Task: estimate the HSE06 result for Li$_{2}$Se (I4/mmm).
Answer: calculated lowest direct bandgap 3.69 eV and calculated E$_{g}$ (with SOC) 3.38 eV

Q: What does HSE06+D3 give for CHPNF5 (Pnma)?
A: The calculated lowest direct bandgap is 9.12 eV, the volumetric mass density is 1.94 g/cc and the ΔE vs. competing phases is 208 meV atom⁻¹.

Q: What does HSE06 give for Na3GaAs2 (Ibam)?
A: The calculated lowest direct bandgap is 1.39 eV.

Q: What does r²SCAN+rVV10 give for Cl$_{2}$Cu$_{2}$Hg$_{2}$Se$_{4}$Sn (P1) (no spin)?
A: The calculated lowest direct bandgap is 0.55 eV.